DFT results

| Crystal | Space group | Functional | Bulk modulus B [GPa] | experiment |
|---|---|---|---|---|
| ZrSbSe | Immm | r2SCAN+rVV10 | 86 | - |
| BaNi₂Ga₅ | Immm | r²SCAN | 70 | - |
| Sc2FeIr5B2 | P4/mbm | r²SCAN | 251 | - |
| AgAsO₂ | P2₁ | r²SCAN | 27 | - |
| MgAl₂O₄ spinel | - | r²SCAN | 201 | bulk modulus 196 GPa (spinel, from measured single-crystal elastic constants) |
| Ta₃Si₂ | P4/mbm | r²SCAN | 224 | - |
| Cu₃MoSe₄ | P4̄3m | r²SCAN | 35 | - |
| perovskite CaHfS₃ | - | r²SCAN | 78 | - |
| Al₂TiN₃ | P3̄m1 | r²SCAN | 279 | - |
| PdTl2 | I4/mcm | r²SCAN | 66 | - |
| Li₂GeO₃ | Cmc2₁ | r²SCAN | 76 | - |
| In4AsP3 | Amm2 | r²SCAN | 65 | - |